At the rev-vdW-DF2 level, the reaction CH₃C* + O* → CH₂C* + OH* on the Ru(0001) surface shows a TS C···H distance (bond cleavage) of 1.43 angstrom, a d(H–O) at the transition state for the incipient bond of 1.36 angstrom, a magnitude of the TS imaginary frequency with the slab atoms held fixed of 1536 cm-1, a transition-state net Bader charge of the adsorbate of -1.16 e and a ZPE(TS) − ZPE(reactant state) of -0.15 eV.